Computed values

An O atom (bonded to 3 Ga; to 4 Ga without the defect; 2.73 Å from the defect) at an O vacancy (charge +2; the missing O was bonded to 3 Ga and 1 Zn; nearest metals Ga at 2.1 Å, Ga at 2.3 Å, Ga at 2.8 Å, Zn at 2.9 Å and Ga at 3.1 Å) in a-Ga-Zn-O (cation ratio Ga:Zn = 5:1) was studied in HSE06 on r2SCAN geometries (remark: such values missed their lab check; a learned potential made the glass; includes a lasting rearrangement of the glass), where its electric quadrupole coupling constant C_Q of the O-17 nucleus equals 2.69 MHz.
the reaction SiH2* → SiH* + H* on Ni/Si-terminated NiSi(111) was studied in rev-vdW-DF2 (remark: not checked against measurements), where its ΔE$_{rxn}$ (species adsorbed separately) equals -0.92 eV.
Within HSE06 on r2SCAN geometries, a Zn atom (bonded to 4 O; 4.00 Å from the defect) at an O vacancy holding one H (charge +1; as H on metal; the missing O was bonded to 1 In, 1 Ga and 1 Zn; nearest metals Ga at 1.7 Å, Zn at 2.0 Å, In at 2.3 Å, Ga at 2.8 Å and Ga at 3.3 Å) in low-density a-InGaZnO$_{4}$ model with ρ = 5.53 g·cm⁻³ (remark: such values missed their lab check; a learned potential made the glass; includes a lasting rearrangement of the glass) is found to have a ⁶⁷Zn quadrupolar coupling constant C_Q of 40.4 MHz.
a pair of neutral Pd and Ba atoms in vacuum (lowest electronic state found, classical scattering, repulsive part of the potential, vs. center-of-mass energy) was studied in scalar-relativistic PBE0 (remark: not checked against measurements), where its cross section for momentum transfer at an energy of 100 eV equals 5.21 Å², its cross section for momentum transfer at an energy of 300 eV equals 3.49 Å², its cross section for momentum transfer at an energy of 1000 eV equals 2.03 Å² and its cross section for momentum transfer at an energy of 3000 eV equals 1.10 Å².
wurtzite MgO with 2 Be for Mg in 16 formula units (lowest arrangement found, stress-free) was studied in DFT-PBEsol (remark: not checked against measurements; the wurtzite cell's phonons weren't tested), where its energy relative to the rock-salt phase equals 61.0 meV per formula unit.
Within PBEsol on r2SCAN geometries, the coherent twin boundary on (111) in BAs (F-43m) (a rotation twin, with 2×10²⁰ free holes per cm³) (remark: not checked against measurements) is found to have a planar fault energy of -0.9 mJ/m².
lanthanum- and molybdenum-doped TiO$_{2}$ anatase (2 La and 1 Mo in place of titanium in 8 formula units) (lowest-energy config. found, stress σ = 0) was studied in DFT (LDA) (remark: the same calculation in r2SCAN+rVV10 missed its lab check; the rutile cell is partly reconstructed; the anatase cell is probably only metastable; the anatase cell is partly reconstructed; these methods wrongly put other TiO2 phases below rutile), where its E − E$_{rutile}$ equals -144.8 meV per formula unit.
Within DFT-r2SCAN, Lu-substituted polar orthorhombic ZrO$_{2}$ with Lu on 6.25% of cation sites and 1.56% of the O sites vacant to compensate it ((001) thin film under -2% epitaxial strain, equal biaxial, one Zr$_{30}$Lu$_{2}$O$_{63}$ SQS supercell, single-domain, Cartesian 1 along the longest lattice vector of the polar cell, 3 along +P with fluorite as the zero of polarization) (remark: not checked against measurements) is found to have a piezoelectric tensor component e$_{31}$ of -0.58 C/m², a piezoelectric tensor component e$_{32}$ of -1.78 C/m², a piezoelectric tensor component e$_{15}$ of -0.01 C/m² and a piezoelectric tensor component e$_{24}$ of 0.84 C/m².
the CoSi(100) surface reaction SiI$_{3}$N(C(CH$_{3}$)(NCH(CH$_{3}$)$_{2}$))(CH(CH$_{3}$)$_{2}$) → iPr-amd + SiI$_{3}$ (Co/Si termination, all species adsorbed) (iPr-amd: N,N'-diisopropylacetamidinate) was studied in rev-vdW-DF2 (remark: this method missed its lab check; only an estimate, as no saddle converged), where its E$_{TS}$ relative to the gas-phase reactant equals -0.63 eV.
O-site vacancy in 1:5 In:Ga amorphous oxide (cation atomic ratio) (mean over samples, Fermi level at the conduction band minimum, against ½O$_{2}$) was studied in HSE06 (relaxed in HSE06) (remark: a learned potential made the glass; not checked against measurements), where its defect formation energy at the lowest-energy site, q = +2 equals 2.90 eV and its defect formation energy at the lowest-energy site, q = 0 equals 2.70 eV.
Within transition-state theory on r2SCAN+rVV10, a single W adatom on a pseudomorphic monolayer W film on Ta(110) (remark: not checked against measurements; the added element's arrangement is assumed) is found to have a k$_{hop}$ per path along the easiest direction (T = 25 °C) of 1.6e-08 s⁻¹, a k$_{hop}$ per path along the easiest direction (T = 100 °C) of 0.00019 s⁻¹, a k$_{hop}$ per path along the easiest direction (T = 250 °C) of 8.2 s⁻¹ and a k$_{hop}$ per path along the easiest direction (T = 400 °C) of 3000 s⁻¹.
The reaction C2H3O2* + H2O → AcOH + OH* at a full inhibitor layer of acetic acid (bound by AcOH + OH* → C2H3O2* + H2O; 4.1 per nm²) on amorphous TiO$_{2}$ with 4.1 OH/nm² (1.46 nm² supercell, gas pressure 10 Pa) was studied in transition-state theory on r2SCAN+rVV10 (remark: this method missed its lab check on layers' densities and losses; includes a rearrangement of the surface; one patch of a glass that a learned potential made; the loss may only thin the layer), where its base-10 logarithm of the per-site net rate in s⁻¹ at 150 °C, assuming no competing reactions equals -0.3, its base-10 logarithm of the per-site net rate in s⁻¹ at 250 °C, assuming no competing reactions equals 0.9, its base-10 logarithm of the per-site net rate in s⁻¹ at 350 °C, assuming no competing reactions equals 1.8 and its base-10 logarithm of the per-site net rate in s⁻¹ at 450 °C, assuming no competing reactions equals 2.4.
the reaction CH2C(C)NH2* → CH2CC* + NH2* on Mo/N-terminated β-Mo2N(001) was studied in harmonic transition-state theory on rev-vdW-DF2 (remark: this method missed its lab check on barriers; the program warned about an electronic state), where its log10 of the rate constant of the forward reaction in s⁻¹ at 200 °C equals 3.4, its log10 of the rate constant of the forward reaction in s⁻¹ at 300 °C equals 5.3, its log10 of the rate constant of the forward reaction in s⁻¹ at 400 °C equals 6.6 and its 300 °C reverse rate constant per site at unit coverages, log10(k/s⁻¹) equals 1.1.
Within PBEsol on HSE06 geometries, the Ta$_{i}$ defect in β-Si$_{3}$N$_{4}$ (P6$_{3}$/m, No. 176) (charge 0, spin 1/2, about S6 symmetry, nucleus: Si with 4 N at 1.73 to 1.75 Å, 3.48 Å from the atom with the most spin, mean of 6 alike) (remark: the isotropic part lacks core polarization) is found to have a Si-29 contact hyperfine constant of -0.55 MHz and an anisotropic ²⁹Si hyperfine constant b (A∥ = a + 2b) of -0.37 MHz.
The etch step (*O)2SiF2 + HF(g) + HF(g) → (*O)SiF3 + *OH + HF(g) (HF breaking the Si-O back bond, with a second HF as the proton's relay) on amorphous SiO$_{2}$ with an OH coverage of 4.1 nm⁻² (reactant-state bonds at one Si centre: r(Si–F) = 1.58/1.58 Å, r(Si–O) = 1.59/1.61 Å, cell area = 1.45 nm²) was studied in rev-vdW-DF2//r2SCAN+rVV10 (remark: not checked against measurements; one patch of a glass that a learned potential made; one site of one small amorphous model; the reference surface relaxed to a lower form; the surface is metastable, as it has a lower form), where its initial-state coadsorption energy E$_{coads}$ for both molecules (negative values indicate binding) equals -1.06 eV, its reaction energy from the separated reactants to the separated products equals -0.23 eV, its lowest reaction energy found among the sites, separated reactants to separated products equals -0.53 eV and its reaction energy from the separated reactants to the adsorbed products, before desorption equals -0.91 eV.
a pair of neutral Be and Ta atoms in vacuum (lowest state found, referenced to the free atoms) was studied in scalar-relativistic MP2 (remark: not checked against measurements; lacks spin-orbit coupling, which matters here), where its interatomic potential energy U(r) at r = 1.3 Å equals 9.818 eV, its interatomic potential energy U(r) at r = 1.4 Å equals 6.669 eV, its interatomic potential energy U(r) at r = 1.5 Å equals 4.629 eV, its interatomic potential energy U(r) at r = 1.6 Å equals 2.523 eV, its interatomic potential energy U(r) at r = 1.8 Å equals 0.730 eV and its interatomic potential energy U(r) at r = 2 Å equals -0.560 eV.
the electron-induced dipolar dissociation of gaseous C$_{2}$H$_{3}$Cl into H⁻ and rearranged CHClCH⁺ (parent molecule: chloroethylene) was studied in B2GP-PLYP-D3(BJ)//ωB97X-D3(BJ) (remark: not checked against measurements), where its thermodynamic threshold energy at 0 K equals 12.15 eV.
Within ωB97M-V//PBE0-D3(BJ), the gas-phase reaction SiMe3(Me-amd) → SiMe3 + Me-amd (Me-amd: N,N'-dimethylacetamidinato) (remark: not checked against measurements) is found to have a bond dissociation enthalpy, ΔH_298 of 407.1 kJ/mol, a ΔG$_{rxn}$ at 298 K and 1 bar of 350 kJ/mol, a ΔG$_{rxn}$ at 500 K and 1 bar of 308 kJ/mol and a ΔG$_{rxn}$ at 700 K and 1 bar of 267 kJ/mol.
Within r2SCAN-D4//ωB97X-D3(BJ), the gas-phase adduct of IrCl(CO)$_{3}$ with NH$_{3}$ preceding oxidative addition to form IrH(NH$_{2}$)Cl(CO)$_{3}$ (total electron spin 0) (remark: not checked against measurements) is found to have a H − H(separated reactants) at 298 K of -31.2 kJ/mol.
LuAuGe (P6$_{3}$mc, No. 186) (r2SCAN lattice parameters and atomic positions) was studied in LAK + Boltzmann transport with a constant relaxation time (remark: the same calculation in r2SCAN missed its lab check on Hall coefficients for a constant mean free path; the mean Hall coefficient's sign depends on the scattering that is assumed), where its ordinary low-field Hall coefficient R$_{H}$ for B ∥ a at 295 K (negative for electrons) equals 154 ×10⁻¹⁰ m³/C, its low-field ordinary Hall coeff. (295 K, B ∥ c, n-type negative) equals 170 ×10⁻¹⁰ m³/C and its direction-averaged ordinary low-field Hall coefficient R$_{H}$ at 295 K (negative for electrons) equals 159 ×10⁻¹⁰ m³/C.
gaseous Si(GeH3)F3 (name: trifluoro(germyl)silane) was studied in PBE0-D3(BJ)//ωB97X-D3(BJ) (remark: not checked against measurements), where its adiabatic ionization energy equals 10.27 eV, its EA (adiabatic) equals 0.19 eV and its VDE (anion) equals 1.76 eV.
gaseous C2F5 (name: pentafluoroethyl radical) was studied in binary-encounter-Bethe (BEB) theory on Hartree-Fock orbitals with an ωB97M-V threshold, where its maximum total electron-impact ionization cross section equals 7.32 Å².
A Xe atom (bonded to Rh of the surface) of reacted XeF2 (split into Xe (on Rh) and 2 × F (on Rh)) on uncovered (111) face of rhodium (at a coverage of 1.01/nm²) was studied in PBEsol ΔSCF on r2SCAN+rVV10 geometries (remark: its lab check passed, but had no case like this; other products may be lower), where its Xe 3d5/2 core-level binding energy relative to E$_{F}$ (calibrated against one experimental peak) equals 669.71 eV.
the gas-phase dissociative ionization e⁻ + Al(tBu)Cl2 → AlCl2 + tBu⁺ + 2 e⁻ was studied in ωB97M-V//ωB97X-D3(BJ) (remark: not checked against measurements), where its thermodynamic threshold energy at 0 K equals 9.70 eV.
Within r2SCAN-D4//ωB97X-D3(BJ), the gas-phase dissociative electron attachment e⁻ + Si(nPr) → Si⁻ + nPr (remark: not checked against measurements) is found to have a thermodynamic threshold energy at 0 K of 1.13 eV.
The initial uptake of B2H6 with no inhibitor on clean Si(100)-p(2×2) with buckled dimers vs. amorphous Al$_{2}$O$_{3}$ with 7.2 OH/nm² (precursor gas at 10 Pa) was studied in transition-state theory on optB88-vdW//r2SCAN+rVV10 (no better than guessing on published processes) (remark: r2SCAN+rVV10 missed its lab check on sticking probabilities; first steps on ideal surfaces, not a film's selectivity; one patch of a glass that a learned potential made; the limits are for a further step that takes 1 s or no time; the slab has a lower form; this approach missed its lab check on selectivity; uptake on Al2O3 may be too high; uptake on bare Si may be too low), where its log10(uptake rate on bare Si / uptake rate on Al$_{2}$O$_{3}$) at 400 °C (lower bound) equals -1.0, its log10(uptake rate on bare Si / uptake rate on Al$_{2}$O$_{3}$) at 500 °C (lower bound) equals -2.6, its log10(uptake rate on bare Si / uptake rate on Al$_{2}$O$_{3}$) at 600 °C (lower bound) equals -3.7, its upper limit of the log10 uptake rate ratio, bare Si vs. Al$_{2}$O$_{3}$, at 400 °C equals 3.2, its upper limit of the log10 uptake rate ratio, bare Si vs. Al$_{2}$O$_{3}$, at 500 °C equals 2.7 and its upper limit of the log10 uptake rate ratio, bare Si vs. Al$_{2}$O$_{3}$, at 600 °C equals 2.4.
Within DFT (LDA), perovskite CaTiO3 with 5 Hf for Ti in 8 formula units (one quasi-random cell, stress-free, space group P1, pseudocubic axes a ≤ b ≤ c) (remark: not checked against measurements) is found to have an a-axis length of 3.873 angstrom, a unit-cell dimension b of 3.876 angstrom, a lattice constant c of 3.888 angstrom, a volume per f.u. of 58.33 Å3, a mean bridging-anion bond angle between neighbouring octahedra of 147.4 ° and a maximum lattice angle deviation from 90° of 1.9 °.
the (22-41)[1-100] STGB in hcp Ti was studied in LDA + Landauer transport (remark: the same calculation in r2SCAN missed its lab check; its magnetic state is unsure), where its specific resistance equals 0.939 fΩ m², its electron reflection coefficient R (mean) equals 37.7 % and its Landauer conductance divided by cross-sectional area equals 0.4011 ×10¹⁵ S/m².
An isolated [110] nanowire with a diameter of 0.64 nm, made of Pt (Fm-3m, No. 225) (periodic cell containing 6 atoms) was studied in RPBE on rescaled PBEsol geometries (remark: not checked against measurements), where its energy per atom relative to the bulk crystal at 0 K equals 0.970 eV per atom and its energy relative to bulk, normalised to the nominal surface area (T = 0 K) equals 1.60 J/m².
Within rev-vdW-DF2//r2SCAN+rVV10, the reaction I* + H* → HI(g) (recombinative desorption) at two top atoms that surface each other across a trough (Si-I and Si-H) on otherwise H-passivated Si(110) surface (slab model with a 1.25 nm² lateral cell) (remark: r2SCAN+rVV10 missed its lab check on barriers; no saddle was found) is found to have an energy barrier of 3.11 eV.
Within rev-vdW-DF2, the surface step CHCHCHCHCC* + O* → CHCCHCHCC* + OH* on the (110) face of molybdenum (remark: this method missed its lab check; a lower path, on which other bonds change too, may exist) is found to have a ΔE‡ from the separately adsorbed reactants of 1.68 eV.
the gas-phase dissociative electron attachment e⁻ + WCpH → WH⁻ + Cp was studied in PBE0-D3(BJ)//ωB97X-D3(BJ) (remark: not checked against measurements), where its thermodynamic threshold energy at 0 K equals 3.24 eV.